{"formula": "ordered NiCoSi0.75Ge0.25", "sg": "Pm", "xc": "HSE", "mean density of states in a window of roughly ±0.4 eV centred on E_F [states/eV per atom]": 0.472}
{"formula": "FrCsPtH2", "sg": "P4/nmm", "xc": "HSE", "ρ [g/cm³]": 6.612, "mean nearest-neighbour distance [Å]": 2.281, "lattice constant a [Å]": 4.530, "cell parameter along the c axis [Å]": 13.53}
{"formula": "InTaO4", "sg": "P1", "xc": "revPBE0", "theoretical smallest valence-to-conduction band gap at the same k-point [eV]": 5.388}
{"formula": "CoFeZr2", "sg": "P4/mmm", "xc": "MACE-MPA-0 (machine-learned potential)", "formation energy per atom [eV/atom]": -0.2}